## InGa$_{2}$N$_{3}$ in Cmc2$_{1}$
DFT-PBEsol results
lattice constant a: 9.903 Å
lattice constant b: 5.712 Å
lattice constant c: 5.335 Å
density: 6.521 g/cm³
mean distance to the nearest neighbour: 1.982 Å
shortest distance between two atoms: 1.949 Å

## GaAlN$_{2}$ in P3m1
DFT-PBE results
lattice constant a: 3.173 Å
lattice constant c: 5.145 Å

## ZrPtSe$_{3}$Te in P3m1, tellurium-site sulfur, 1 in 4
r2SCAN+D3(BJ) results
lattice constant a: 3.782 Å
lattice constant c: 11.77 Å
mean distance from the doped site to its 3 nearest neighbours: 2.403 Å
change in volume per atom: -1.841 %

## NbWS$_{2}$Te$_{2}$ in P-6m2, tungsten-site rhenium, 1 in 4
r2SCAN+rVV10 results
lattice constant a: 3.361 Å
lattice constant c: 13.62 Å
mean distance from the doped site to its 6 nearest neighbours: 2.430 Å
change in volume per atom: 0.966 %

## NbMo$_{2}$S$_{6}$ in Cm
PBE+D3(BJ) results
lattice constant a: 5.561 Å
lattice constant b: 9.632 Å
lattice constant c: 6.108 Å
density: 5.083 g/cm³
mean distance to the nearest neighbour: 2.407 Å
β of the conventional cell: 107.6 °

## SrPbTi2O6 in I4mm, Ga substituting for Pb, 1 in 4
DFT-PBE results
lattice constant a: 5.417 Å
lattice constant c: 9.282 Å
mean distance from the doped site to its 8 nearest neighbours: 2.571 Å
change in volume per atom: 5.888 %

## Co$_{3}$NiSi$_{8}$ in Pm-3m, silicon-site germanium, 1 in 16
DFT-PBE results
lattice constant a: 5.386 Å
mean distance from the doped site to its 4 nearest neighbours: 2.366 Å
change in volume per atom: 1.015 %

## rhombohedral antimony, cadmium at a substitutional site, 1 in 32
DFT-PBEsol results
lattice constant a: 4.298 Å
lattice constant c: 11.07 Å
mean distance from the doped site to its 6 nearest neighbours: 3.059 Å
change in volume per atom: -0.827 %

## SiGe in Pmma
DFT-PBEsol results
lattice constant a: 3.924 Å
lattice constant b: 3.934 Å
lattice constant c: 5.554 Å

## ZrTi$_{4}$N$_{5}$ in Immm
DFT-PBE results
lattice constant a: 3.058 Å
lattice constant b: 4.345 Å
lattice constant c: 15.29 Å

## Cs$_{4}$Au$_{7}$Sn$_{2}$ in R-3m, gold-site silver (6-fold site), 1 in 14
DFT-PBEsol results
lattice constant a: 6.868 Å
lattice constant c: 29.28 Å
mean distance from the doped site to its 6 nearest neighbours: 2.772 Å
change in volume per atom: 0.341 %

## SnSi$_{2}$O$_{6}$ in C2
DFT (r2SCAN) results
lattice constant a: 9.219 Å
lattice constant b: 4.840 Å
lattice constant c: 5.667 Å
density: 3.558 g/cm³
mean distance to the nearest neighbour: 1.653 Å
mean distance from Sn to its 4 nearest neighbours: 1.934 Å